Calculated properties

Q: What does PBEsol give for Na3CsO2 (100) (C2/m) (20.1 Å thick film)?
A: The conduction band minimum below the vacuum level is 1.5 eV.

Q: What does HSEsol give for a sheet of MoWS4 (Pmmn) (2-layer stack)?
A: The conduction band minimum below the vacuum level is 4.0 eV.

Q: What does LDA give for the (10-10) surface of zincite (ZnO) (8.5 Å thick film)?
A: The conduction band minimum below the vacuum level is 4.9 eV.
When it is measured, the electron affinity is 4.6 eV (single crystal, (10-10) face, sputtered and annealed, extrapolated to time zero after annealing, ARUPS).

Task: estimate the r2SCAN result for a sheet of BiSbSeTe2 (remark: doubtful).
Answer: conduction band minimum below the vacuum level 4.0 eV

Task: estimate the PBEsol result for the (11-20) surface of hexagonal WO3 (P6/mmm) (12.3 Å film).
Answer: conduction band minimum below the vacuum level 6.3 eV
In the lab, WO3 (P21/c) shows an electron affinity of 6.4 eV.

Task: estimate the MS2 result for Ge2N2O (010) (Cmc2_1) (11.7 Å thick film).
Answer: conduction band minimum below the vacuum level 4.8 eV

Q: What does PBE give for a sheet of WSSe (Pm) (3-layer stack) (remark: doubtful)?
A: The conduction band minimum below the vacuum level is 3.3 eV.

Q: What does PBE+D3(BJ) give for a sheet of AuLi3H4O4 (Cm) (2-layer stack) (remark: doubtful)?
A: The conduction band minimum below the vacuum level is 3.7 eV.

Q: What does rev-vdW-DF2 give for InAuSeTe (11-20) (R3m) (6.8 Å thick film)?
A: The conduction band minimum below the vacuum level is 4.8 eV.

Q: What does HSE06@PBE give for the (11-20) surface of GaAlP2 (P3m1) (9.6 Å film)?
A: The conduction band minimum below the vacuum level is 3.6 eV.

Q: What does PBEsol give for 2H delafossite AlCuO2 (11-20) (7.1 Å thick film)?
A: The conduction band minimum below the vacuum level is 3.1 eV.

Task: estimate the LDA result for the (110) surface of NaC (I41/acd) (11.9 Å film).
Answer: conduction band minimum below the vacuum level 2.0 eV

Q: What does HSE06@PBE give for the (11-20) surface of CdZnSe2 (P3m1) (12.4 Å film)?
A: The conduction band minimum below the vacuum level is 4.0 eV.

Q: What does HSE06@PBE give for cubic AlAs (110) (6.1 Å thick film)?
A: The conduction band minimum below the vacuum level is 4.8 eV.
Measurements on AlAs (zincblende, F-43m) find an electron affinity of 3.5 eV (298 K).

Task: estimate the PBE0@PBE result for the (11-20) surface of NaSbTe2 (R-3m) (6.5 Å film).
Answer: conduction band minimum below the vacuum level 3.7 eV

Task: estimate the LDA result for a sheet of WMoSe4 (Pm) (1 layer).
Answer: conduction band minimum below the vacuum level 4.0 eV

Q: What does r2SCAN+rVV10 give for a sheet of CdCl2-type CoCl2 (R-3m) (2-layer stack)?
A: The conduction band minimum below the vacuum level is 5.4 eV.

Q: What does PBEsol give for wurtzite GaAs (10-10) (14.0 Å thick film)?
A: The conduction band minimum below the vacuum level is 4.2 eV.
As measured, GaAs (F-43m) has an electron affinity of 4.07 eV (p-type).

Q: What does HSE06@PBE give for Li2GeO3 (100) (Cmc2_1) (4.8 Å thick film)?
A: The conduction band minimum below the vacuum level is 2.0 eV.

Q: What does PBE give for Pb4S3Se (10-10) (R-3m) (6.2 Å thick film)?
A: The conduction band minimum below the vacuum level is 4.3 eV.

Task: estimate the rev-vdW-DF2 result for a sheet of Pb3SnO4 (I4mm) (2-layer stack) (remark: doubtful).
Answer: conduction band minimum below the vacuum level 3.4 eV

Task: estimate the LDA result for a sheet of In2TeS (remark: doubtful).
Answer: conduction band minimum below the vacuum level 4.4 eV

Q: What does PBE give for the (110) surface of zinc-blende BP (F-43m) (9.6 Å film)?
A: The conduction band minimum below the vacuum level is 5.1 eV.

Task: estimate the PBE result for LaSi2NbO8 (100) (I-4m2) (10.4 Å thick film).
Answer: conduction band minimum below the vacuum level 4.5 eV